Computed values

Formula  Symmetry  Case  Functional  Result
Cd₃S₂Te  Fdd2  -  r²SCAN  volume per atom 28.3 A^3/atom
AuPtLaSi₂  -  film, in (100) orientation,, about 11 Å thick (on the ordered crystal's own axes)  HISS+SOC  electron work function 4.26 eV
fergusonite dysprosium niobate  -  (010) face, 10.9 Å film  PBEsol  electron work function 5.80 eV
Ti6GeSi2  P31m  Mn substituting for Ti (11-fold site), 1 in 18  r²SCAN  lattice parameter along the a axis 6.884 Å; cell length c 3.468 Å; average nearest-neighbor distance at the 11-coordinate dopant site 2.859 Å; ΔV/V (per-atom volumes) -0.214 %
Ga₄Au₂AgCuO₈  C2/m  -  PBEsol  polycrystalline P-wave velocity 5.331 km/s; transverse acoustic velocity v_T in polycrystalline form 2.622 km/s; Debye temperature from elastic wave velocities 386.4 K
PbPtHf  -  film, in (110) orientation,, about 11 Å thick, with Si for the outermost Pb  PBEsol  mean density of states in a window of roughly ±0.2 eV centred on E_F 0.409 states/eV per atom
In3P2As  Cc  -  PBEsol  transverse acoustic velocity v_T in polycrystalline form 2.447 km/s; Debye temperature from elastic wave velocities 273.7 K
ZnTi₂Zr₃  P4/mmm  (110) face, 6.4 Å film  LDA  calculated band-gap energy 0.00 eV